First-principles data

* ordered Ga$_{0.5}$Al$_{0.5}$N in P4/mmm, No. 123, uniaxially strained by -1.5% along [100]: SCAN0 calculated direct gap E$_{g}$,dir 4.827 eV
* barium strontium niobium oxide (Ba$_{3}$SrNb$_{2}$O$_{9}$) in P-3m1, No. 164, uniaxially strained by +1% along [11-20]: r2SCAN meta-GGA (remark: without LO-TO splitting) highest-frequency Γ mode without LO–TO splitting 828 1/cm